With HISS, we obtain for Li2RaSiSe4 (No. 121) a bulk modulus of 38 GPa.

With HSE06+D3, we obtain for solid hydrogen peroxide (HO) (at 6 GPa) a change in volume of -16.06 %.

With r2SCAN+D4, we obtain for cesium mercury indium chloride (CsHgInCl6) (No. 149) (remark: doubtful) a hole mass (harmonic mean over directions) of 4.491 m_e.

With DFT (r2SCAN), we obtain for Ga2Al4P3Bi3 (No. 115) a formation energy of -0.2 eV per atom.

Calculations on bismuth indium selenide (BiInSe3) (No. 160) with r2SCAN+rVV10 yield a formation energy of -0.6 eV per atom.

Calculations on Ge4SSeTe2 (No. 160) with r2SCAN+rVV10+SOC yield a volume of 24 Å³ per atom.

Calculations on β-hafnium molybdate (No. 15) (-3% uniaxial strain along [100]) with hybrid DFT (HSE06) yield a longest distance from Mo to its first shell of neighbours of 2.003 Å and a mean transverse strain of 1.722 %.

Calculations on CaMnS2O8 (C2/m) with AM05+U+SOC yield a largest spin moment on one atom of 4.669 μB and a largest orbital moment on one atom, in size of 0.000 μB.

Calculations on GeTiO4 (P21/c) (on the lattice of GeSiO4) with DFT (r2SCAN) yield a mean distance to the nearest neighbour of 1.817 Å and a mean distance from the Ti site to its 6 nearest neighbours of 1.875 Å.

With DFT-PBEsol, we obtain for K2ThCu2S4 (C2/m) (at 3 GPa) a volume of 21 Å³ per atom.

With hybrid DFT (HSE06), we obtain for AgAuAlAsS4 (P1) (remark: doubtful: it relaxed to a cell whose proportions differ from the given one's by over 8%) a formation energy of -0.4 eV per atom.

Calculations on intermetallic TiNiCuAl (No. 186) with PET-OMat-S (machine-learned potential) yield an elastic constant C44 of 47.88 GPa, a Poisson's ratio (Hill average) of 0.310, a longitudinal speed of sound in a polycrystal of 6.048 km/s, a transverse speed of sound in a polycrystal of 3.173 km/s and an elastic Debye temperature of 441.5 K.